Calculated properties

Q: What does revTPSS give for HfTaCN (space group Pmm2, orthorhombic) (remark: doubtful: it includes the strain energy of another functional's geometry)?
A: The ΔE relative to the P3m1 ordered structure (25% unlike pairs) is 6.007 meV atom⁻¹.

Q: What does MACE-MPA-0 (machine-learned potential) give for monoclinic AlGaO$_3$ (space group C2/m, monoclinic)?
A: The ΔE$_f$ is -2.57 eV/atom.

Task: estimate the BLYP result for Co$_3$IrSi$_8$ (space group Cmmm, orthorhombic).
Answer: DOS within ~0.4 eV of E$_F$ 0.339 states/eV per atom

Q: What does rev-vdW-DF2 give for Sn$_2$Ge$_2$SeTe$_3$ (space group Pm, monoclinic) (uniaxially strained by -2.25% along [100])?
A: The longest Se–X distance (X = first-shell neighbor) is 2.846 Å and the ⟨ε$_⊥$⟩ is 0.746 %.

Q: What does DFT (PBEsol) give for Al$_6$P$_5$N (space group P31m, trigonal)?
A: The single-crystal elastic constant C13 is 51.88 GPa, the single-crystal elastic constant C33 is 196.4 GPa, the single-crystal elastic constant C44 is 39.97 GPa, the isotropic Poisson ratio (VRH) is 0.286, the empirically estimated Vickers hardness is 7.447 GPa and the longitudinal wave velocity of the polycrystalline aggregate is 8.108 km s⁻¹.

Task: estimate the GFN1-xTB (tight binding) result for Ge$_4$C (space group I$\bar{4}$m2, tetragonal).
Answer: Hill-averaged shear modulus G$_H$ 43.85 GPa, E$_{VRH}$ 113.4 GPa, single-crystal elastic constant C11 163.2 GPa, single-crystal elastic constant C12 49.99 GPa, single-crystal elastic constant C13 64.76 GPa and single-crystal elastic constant C33 136.7 GPa

Q: What does DFT (PBE) give for Hg$_4$S$_2$SeTe (space group P3m1, trigonal)?
A: The K$_0$ is 42 GPa.

Q: What does DFT-LDA give for TiHf$_2$NbO$_8$ (space group Pmmm, orthorhombic) (remark: doubtful: it includes the strain energy of another functional's geometry)?
A: The ΔE$_f$ is -3.45 eV/atom.